{"formula": "(11-20) In5PAs3Sb surface", "sg": "R3m, no. 160", "case": "film 4.3 angstroms in thickness", "xc": "PET-MAD-S 1.6 (machine-learned potential)", "surface energy [J/m2]": 0.47}
{"formula": "(010) GaAl3N4 surface", "sg": "Cm, no. 8", "case": "film 4.7 angstroms in thickness", "xc": "LDA", "remark": "doubtful: it includes the strain energy of another functional's geometry", "surface energy [J/m2]": 2.50}
{"formula": "CdZnSe2", "sg": "Cm", "case": "(010) surface, 4.1 Å film", "xc": "PBEsol", "surface energy [J/m2]": 0.28}
{"formula": "galena (PbS)", "sg": "Fm-3m", "case": "(001) surface, 5.9 Å film", "xc": "PET-OMat-S (machine-learned potential)", "surface energy [J/m2]": 0.09}
{"formula": "(11-20) MgZn3O4 surface", "sg": "P3m1, no. 156", "case": "film 6.6 angstroms in thickness", "xc": "r²SCAN+rVV10", "surface energy [J/m2]": 1.41}
{"formula": "(11-20) hexagonal molybdenum phosphide surface", "case": "film 11.2 angstroms in thickness", "xc": "MACE-MPA-0 (machine-learned potential)", "surface energy [J/m2]": 2.24}
{"formula": "CuGaS2", "sg": "P3m1", "case": "(11-20) surface, 5.6 Å film", "xc": "PBEsol", "surface energy [J/m2]": 0.37}
{"formula": "thortveitite (scandium disilicate)", "case": "(110) surface plane, film 10.3 angstroms in thickness", "xc": "PBE", "surface energy [J/m2]": 0.80}
{"formula": "(11-20) AgCuGa2O4 surface", "sg": "P-6m2, no. 187", "case": "film 4.5 angstroms in thickness", "xc": "SCAN", "remark": "doubtful: it includes the strain energy of another functional's geometry", "surface energy [J/m2]": 1.24}
{"formula": "(110) Mg4ZnO5 surface", "sg": "C2/m, no. 12", "case": "film 8.5 angstroms in thickness", "xc": "MACE-MPA-0 (machine-learned potential)", "surface energy [J/m2]": 2.11}
{"formula": "Pb2SSe", "sg": "P4/mmm", "case": "(110) surface, 12.0 Å film", "xc": "WC", "remark": "doubtful: it includes the strain energy of another functional's geometry", "surface energy [J/m2]": 0.23}
{"formula": "(110) PtNiSi2 surface", "sg": "P4mm, no. 99", "case": "film 9.2 angstroms in thickness", "xc": "PBEsol", "surface energy [J/m2]": 0.93}